| Compound | Case | Method | Remark | Result |
|---|---|---|---|---|
| an adlayer of CH3 on Al-terminated γ-TiAl(110) | 1.37 nm² cell | optB88-vdW//rev-vdW-DF2 | not checked against measurements; the surface itself rearranges; at best metastable in rev-vdW-DF2; may be far too high, as forms that rebuild the surface were set aside | average E_ads at 12.4 adsorbates/nm², negative for exothermic adsorption -1.70 eV |
| CO-covered Si-terminated NbSi₂(101̄2) | supercell area of 1.53 nm² | r²SCAN+rVV10//rev-vdW-DF2 | not checked against measurements | average E_ads at 0.7 adsorbates/nm², negative for exothermic adsorption -1.46 eV; average E_ads at 2.0 adsorbates/nm², negative for exothermic adsorption -1.40 eV; average E_ads at 3.9 adsorbates/nm², negative for exothermic adsorption -1.37 eV; average E_ads at 5.9 adsorbates/nm², negative for exothermic adsorption -1.33 eV; average E_ads at 6.5 adsorbates/nm², negative for exothermic adsorption -1.23 eV; average E_ads at 7.8 adsorbates/nm², negative for exothermic adsorption -1.12 eV |
| an adlayer of chd on Ir(211) | 1.09 nm² cell, chd: 1,3-cyclohexadiene | optB88-vdW//rev-vdW-DF2 | not checked against measurements | average E_ads at 0.9 adsorbates/nm², negative for exothermic adsorption -3.31 eV; average E_ads at 1.8 adsorbates/nm², negative for exothermic adsorption -3.25 eV; average E_ads at 2.7 adsorbates/nm², negative for exothermic adsorption -2.71 eV |
| NH₃ on Mo(111) | supercell area of 1.2 nm² | r²SCAN+rVV10//rev-vdW-DF2 | at best metastable in rev-vdW-DF2 | average E_ads at 10.0 adsorbates/nm², negative for exothermic adsorption -0.62 eV |
| an adlayer of NO on Ru(10-11) | 0.93 nm² cell | rev-vdW-DF2 | - | average E_ads at 1.1 adsorbates/nm², negative for exothermic adsorption -3.06 eV; average E_ads at 3.2 adsorbates/nm², negative for exothermic adsorption -3.07 eV; average E_ads at 4.3 adsorbates/nm², negative for exothermic adsorption -3.04 eV; average E_ads at 7.6 adsorbates/nm², negative for exothermic adsorption -2.88 eV; average E_ads at 8.6 adsorbates/nm², negative for exothermic adsorption -2.88 eV; average E_ads at 9.7 adsorbates/nm², negative for exothermic adsorption -2.85 eV |
| an adlayer of AlCl on Rh(111) | 1.01 nm² cell | optB88-vdW//rev-vdW-DF2 | not checked against measurements | average E_ads at 1.0 adsorbates/nm², negative for exothermic adsorption -3.29 eV; average E_ads at 7.9 adsorbates/nm², negative for exothermic adsorption -3.55 eV; average E_ads at 8.9 adsorbates/nm², negative for exothermic adsorption -3.40 eV; average E_ads at 9.9 adsorbates/nm², negative for exothermic adsorption -3.23 eV |
| Zn adlayer on the Ni(111) surface | supercell area of 0.85 nm² | RPBE//rev-vdW-DF2 | not checked against measurements; lies above a mixture of thinner and denser layers in rev-vdW-DF2 | average E_ads at 4.7 adsorbates/nm², negative for exothermic adsorption -1.09 eV; average E_ads at 7.1 adsorbates/nm², negative for exothermic adsorption -1.17 eV; average E_ads at 9.4 adsorbates/nm², negative for exothermic adsorption -1.16 eV |
| (110) facet of RhAl, Al/Rh-terminated, with adsorbed NO | supercell area of 1.01 nm² | RPBE//rev-vdW-DF2 | not checked against measurements; lies above a mixture of thinner and denser layers in rev-vdW-DF2 | average E_ads at 8.9 adsorbates/nm², negative for exothermic adsorption -0.82 eV; average E_ads at 9.9 adsorbates/nm², negative for exothermic adsorption -0.78 eV |
| an adlayer of cod on Si-terminated PtSi(011) (axes b < a < c) | 1.58 nm² cell, cod: 1,5-cyclooctadiene | optB88-vdW//rev-vdW-DF2 | not checked against measurements | average E_ads at 0.6 adsorbates/nm², negative for exothermic adsorption -1.96 eV; average E_ads at 1.9 adsorbates/nm², negative for exothermic adsorption -2.05 eV; average E_ads at 2.5 adsorbates/nm², negative for exothermic adsorption -2.10 eV; average E_ads at 3.2 adsorbates/nm², negative for exothermic adsorption -1.71 eV |
| CO on Pt(111) | supercell area of 1.29 nm² | optB88-vdW//rev-vdW-DF2 | the surface itself rearranges; a forced packing, past saturation | average E_ads at 15.5 adsorbates/nm², negative for exothermic adsorption -0.81 eV |
| an adlayer of NO on W(110) | 1.14 nm² cell | r²SCAN+rVV10//rev-vdW-DF2 | - | average E_ads at 7.0 adsorbates/nm², negative for exothermic adsorption -3.77 eV; average E_ads at 8.8 adsorbates/nm², negative for exothermic adsorption -3.39 eV; average E_ads at 10.5 adsorbates/nm², negative for exothermic adsorption -3.07 eV; average E_ads at 14.1 adsorbates/nm², negative for exothermic adsorption -2.63 eV; average E_ads at 15.8 adsorbates/nm², negative for exothermic adsorption -2.35 eV |
| CO on Co(0001) | supercell area of 0.85 nm² | optB88-vdW//rev-vdW-DF2 | not checked against measurements; a forced packing, past saturation | average E_ads at 15.3 adsorbates/nm², negative for exothermic adsorption -1.27 eV |